Computed values

Q: What does DFT (r2SCAN) give for a Zn atom (bonded to 4 O; 2.81 Å from the defect) at an O vacancy with one H 2.1 Å away (charge -1; as H on metal; the missing O was bonded to 1 Ga and 2 Zn; the metals nearest to the vacant site are Ga at 1.4 Å, Zn at 1.7 Å, Zn at 1.7 Å, Zn at 2.9 Å and Ga at 3.2 Å) in gallium zinc oxide (amorphous, 1 Ga per 5 Zn) (remark: not checked against measurements; a learned potential made the glass; metals trap two of the electrons, and in HSE06 such forms are almost never as stable as charge +1; without the cell's charged background, about 0.2 eV higher per unit of positive charge; with the core hole its sign may differ)?
A: The initial-state Zn 1s core-level binding energy shift relative to the Zn average in the defect-free film is 0.16 eV and the change in the atom's initial-state Zn 1s binding energy on introducing the defect is -0.01 eV.